crystal & symmetry & method & remark & result \\
\hline
Bi2SeS & R3m & MACE-MPA-0 (machine-learned potential) & - & formation energy per atom -0.15 eV/atom \\
TiTa2W3 intermetallic & Cmm2 & DFT (PBEsol) & - & vL (polycrystal) 4.564 km s⁻¹; transverse sound velocity vt of the polycrystalline aggregate 2.216 km s⁻¹; θD^el 292.1 K \\
MgNi2Ga intermetallic & P4/mmm & DFT (r2SCAN) & - & C13 123.4 GPa; C33 150.8 GPa; C44 95.51 GPa; isotropic Poisson ratio (VRH) 0.318; vL (polycrystal) 5.488 km s⁻¹; transverse sound velocity vt of the polycrystalline aggregate 2.837 km s⁻¹ \\
YRhP (yttrium rhodium phosphide) & P-62m & DFT (PBEsol) & - & room-temperature resistivity 135.9 micro-ohm cm \\
Hf6W3PdAu2 intermetallic & Cmmm & PET-MAD-S 1.6 (machine-learned potential) & - & GH 56.13 GPa; Hill Young's modulus EH 148.9 GPa; frequency of the highest optical mode at Γ in the computed cell 170.8 1/cm; excess enthalpy over a mechanical mixture of P4/mmm Hf2WPd and P4/mmm Hf2WAu 1.303 meV/atom; isotropic Poisson ratio (VRH) 0.326; vL (polycrystal) 3.708 km s⁻¹ \\
Zr3Ir6Fe2Co intermetallic & C2/m & LDA+SOC & - & total magnetic moment per atom 0.28 μ_B/atom \\
TaLa2NaS3O3 & Pc & r2SCAN+D3(BJ)-ATM & - & mean clamped-ion dielectric constant 5.316; mean long-wavelength refractive index 2.306 \\
Ag2B2STe2Se & C2 & DFT (r2SCAN) & without LO-TO splitting & maximum zone-center phonon frequency (no LO-TO splitting) 626 1/cm \\
PbP2Te4 & R-3m & DFT (LDA) & - & theoretical energy gap 0.17 eV \\
gallium niobate & I-4m2 & SCAN+rVV10 & - & theoretical minimum direct energy gap 2.493 eV \\
TiNbAlN (titanium niobium aluminum nitride) & P-6m2 & MS-B86bl & - & cell volume per atom 13.7 Å3/atom \\
PdPtGe (palladium platinum germanide) & P4/nmm & HSE12s+SOC & - & density of states N(E) averaged over approximately EF ± 0.2 eV 0.138 states/eV per atom \\
MgSc2SnO6 (magnesium scandium tin oxide) & R3 & SCAN+rVV10 & - & formation energy per atom -3.16 eV/atom \\
palladium diantimonide & Pnnm & DFT (r2SCAN) & - & density of states N(E) averaged over approximately EF ± 0.2 eV 0.361 states/eV per atom \\
La6Al3Ga2Ge & C2 & hybrid DFT (HSE06) & doubtful: the cell and its end members may not have kept one structure & excess enthalpy over a mechanical mixture of Amm2 La2AlGa and Amm2 La2AlGe -3.891 meV/atom \\
In2Cd2Ag2TeSe5 & P1 & DFT (PBEsol) & - & cell volume per atom 28.5 Å3/atom \\
FeIr3 intermetallic & I4/mmm & DFT (PBEsol) & - & density of states N(E) averaged over approximately EF ± 0.2 eV 1.090 states/eV per atom; average Fermi velocity 3.825 10⁵ m/s; electron spin polarization in an energy window around EF 6.47 %; maximum site-projected spin moment 2.407 μ_B \\
LiAgSe (lithium silver selenide) & P6_3/mmc & DFT (r2SCAN) & - & reciprocal of the direction-averaged inverse hole effective mass 0.122 m_0 \\
Zn2SnO4 & I-42m & AM05 & - & theoretical minimum direct energy gap 1.145 eV \\
Al3CuLa2CaGe2 & Amm2 & DFT (PBEsol) & - & minimum optical phonon frequency ω_min at the Γ point (imaginary modes negative) 89.28 1/cm; λep 0.612; electronic mean free path ℓ at room temperature 3.493 nm \\
Au2PSe4 & I-42m & PBEsol+D3(BJ) & - & density of states N(E) averaged over approximately EF ± 0.2 eV 0.709 states/eV per atom \\
V3Ta2NbC6 (vanadium tantalum niobium carbide) & P-3m1 & hybrid DFT (HSE06) & - & theoretical energy gap 0.00 eV \\
NdNi4In intermetallic & F-43m & DFT (PBEsol) & doubtful & density of states N(E) averaged over approximately EF ± 0.2 eV 1.858 states/eV per atom; electron spin polarization in an energy window around EF 72.18 % \\
Al4P3N & R3m & DFT (r2SCAN) & - & reciprocal of the direction-averaged inverse hole effective mass 0.407 m_0 \\